r2SCAN+rVV10 predicts that the (001) surface of Hf2Pt2SnGe [Pmn21] (remark: perhaps lowered by a distortion) has a surface energy of 1.8 J/m².

r2SCAN predicts that Ti8ScLa7Sb8O48(10-11) [P312, trigonal] has a surface energy of 0.9 J/m².

r2SCAN gives AuCu(001) [Pmma, orthorhombic] a surface energy of 1.1 J/m².

r2SCAN+rVV10 gives CaB2O4(001) [Pbcn, orthorhombic] a surface energy of 0.6 J/m².

r2SCAN predicts that SnIr2TaZrSb(001) [P-4m2, tetragonal] (remark: may be polar) has a surface energy of 2.1 J/m².

r2SCAN predicts that Ta3AuLa12O28(011) [P2/m, monoclinic] has a surface energy of 1.0 J/m².

r2SCAN gives ReHfSi(10-10) [P-62m, hexagonal] a surface energy of 3.0 J/m².

r2SCAN gives ZrAsP(001) [Pnma, orthorhombic] a surface energy of 1.3 J/m².